Formula; Symmetry; Theory; Shear modulus [GPa]; Elastic modulus [GPa]
Fe2CoAs2P4; P-1, triclinic; r²SCAN; 142; 334